FeMn2NZn (space group No. 123) | r2SCAN meta-GGA | net magnetic moment μ 0.00 Bohr magnetons per atom
MgO7TeV2 (space group No. 2) | r2SCAN meta-GGA (remark: the magnetic order is undecided) | net magnetic moment μ 0.18 Bohr magnetons per atom
Ag2La2Pd15 (space group No. 166) | r2SCAN meta-GGA | bulk modulus B0 145 GPa
AlCrMgS4 (space group No. 62) | r²SCAN+rVV10 | ρ 2.90 g/cm3 | decomposition energy ΔEd (compound minus competing phases) -8 meV per atom | atomization energy per atom 4.43 eV atom⁻¹
NbVB3 (space group Cmcm), (131) surface | r2SCAN meta-GGA | workfunction 4.54 eV
Cu3Ir (space group No. 166) | r²SCAN, from the Fermi surface | mean plasma energy ħω_p 6.61 eV
BaGe7N10 (space group Pc) | r2SCAN meta-GGA | electronic contribution to the dielectric constant 4.71 | min. optical phonon freq. (Γ point) 29 cm^-1 | highest phonon frequency at Γ with the non-analytical term correction 992 cm^-1 | mean wavenumber of the polar vibrational modes 48 cm^-1
ordered MgSe0.5S0.5 (space group No. 115), temperature: 300 | GGA-PBEsol | κ_lat,c (300 K, BTE, PBEsol) 12.68 W m⁻¹ K⁻¹
COs2SiY (space group No. 63) | r2SCAN meta-GGA | ρ 11.16 g/cm3 | decomposition energy ΔEd (compound minus competing phases) -27 meV per atom | atomization energy per atom 7.12 eV atom⁻¹ | total DOS at the Fermi energy 0.41 per eV per atom
orthorhombic Ca2Si (space group Pnma) | r²SCAN+rVV10 | volume per atom 27.3 Å3/atom
Ca2Co12P7 (space group No. 174) | r²SCAN+DMFT at 600 K with a fixed double counting | change in resistivity ρ on lowering the assumed scattering rate from Γ to Γ/10 44 % | electronic thermal conductivity κe in the paramagnetic state at 600 K from DMFT 6.7 W m⁻¹ K⁻¹
Bi6MoO12 (space group No. 148) | r²SCAN+rVV10 | calculated energy band gap 1.94 eV